{"formula": "TaVSi2As2", "sg": "P4mm", "xc": "r²SCAN+SOC", "mean density of states in a window of roughly ±0.4 eV centred on EF [states/eV per atom]": 0.247}
{"formula": "cubic SrCa₃Pt", "sg": "Pm3̄m, cubic", "xc": "v2-sregTM", "mean density of states in a window of roughly ±0.4 eV centred on EF [states/eV per atom]": 0.683}
{"formula": "orthorhombic Mn₅B₃", "sg": "Fmmm, orthorhombic", "case": "C on the B site (C(B)) (10-fold site), 1 in every 12 substituted", "xc": "optPBE-vdW", "mean density of states in a window of roughly ±0.4 eV centred on EF [states/eV per atom]": 0.870, "spin polarization near EF [%]": 26.62, "total spin magnetic moment of the cell [μB]": 25.82, "largest atomic spin magnetic moment [μB]": 1.383}
{"formula": "rhombohedral CoPt₂Al₄", "sg": "R3̄m, rhombohedral", "case": "neutral antisite Al on the Pt sublattice (Al(Pt)), calculated in a cell of 28 atoms", "xc": "r²SCAN+rVV10", "mean density of states in a window of roughly ±0.4 eV centred on EF [states/eV per atom]": 0.318}